Simulation summary

Task: estimate the r2SCAN result for BeS (space group P42/mnm) (+0.5% uniaxial deformation along [001]).
Answer: volume per atom 15.2 A^3/atom

Task: estimate the PBEsol+U+SOC result for spinel Zn2SnO4 (space group Fd-3m).
Answer: volume per atom 11.5 A^3/atom

Task: estimate the r2SCAN result for Sc2IrGa (space group Fm-3m).
Answer: volume per atom 17.6 A^3/atom

Task: estimate the SevenNet-0 (machine-learned potential) result for Cs2SnF3Br (space group I4mm).
Answer: volume per atom 32.5 A^3/atom